hexagonal Sb2Te (P-3m1) (+3% shear strain between [11-20] and [1-100]) was studied in vdW-DF-cx, where its density of states within about 0.2 eV of the Fermi level equals 0.075 states/eV per atom. monoclinic HfSe6TiV (Cm, monoclinic) (ε_[010] = +1.5%, uniaxial) was studied in BEEF-vdW, where its density of states within about 0.2 eV of the Fermi level equals 0.510 states/eV per atom, its spin polarisation near the Fermi level equals 78.14 %, its largest spin moment on one atom equals 1.273 μB, its energy relative to the unstrained cell equals 1.414 meV/atom and its uniaxial stress, positive in tension equals 1.258 GPa. Within r2SCAN+D3(BJ), monoclinic Se6Sn2V (C2/m, monoclinic) (ε_[010] = +2%, uniaxial) is found to have a density of states within about 0.2 eV of the Fermi level of 0.312 states/eV per atom, a spin polarisation near the Fermi level of 71.43 %, a largest spin moment on one atom of 1.456 μB, an energy relative to the unstrained cell of 2.384 meV/atom and a uniaxial stress, positive in tension of 1.647 GPa. orthorhombic MnNi3Sc2 (Cmmm, orthorhombic) (uniaxial ε_[001] = +1.6%, ε⊥ = 0) was studied in LDA, where its density of states within about 0.2 eV of the Fermi level equals 0.748 states/eV per atom, its spin polarisation near the Fermi level equals -27.10 % and its largest spin moment on one atom equals 3.261 μB. PdAg3 (P63/mmc) was studied in HSE06, where its density of states within about 0.2 eV of the Fermi level equals 0.227 states/eV per atom. Within LDA, cubic LuN2 (Fm-3m, cubic) (lattice fixed to that of NpN2) is found to have a density of states within about 0.2 eV of the Fermi level of 1.204 states/eV per atom, a mean Fermi velocity of 3.724 10⁵ m/s, an elastic constant C12 of 309.7 GPa and an elastic constant C44 of 59.54 GPa. In3AlP4 (R-3m) (+3% uniaxial strain along [0001], other dimensions held) was studied in PBEsol (remark: doubtful), where its density of states within about 0.2 eV of the Fermi level equals 0.498 states/eV per atom. Within rev-vdW-DF2, SbSe (Imm2) (-4.5% biaxial strain in the (010) plane, other dimensions held) is found to have a density of states within about 0.2 eV of the Fermi level of 0.142 states/eV per atom, an energy relative to the unstrained cell of 55.12 meV/atom and a mean in-plane stress, positive in tension of -7.616 GPa.